Simulation summary

Calculations on Si(SO4)2 in C2/m (at 600 K) with r2SCAN+rVV10 yield a lattice thermal conductivity (c) of 7.3 W/(m K).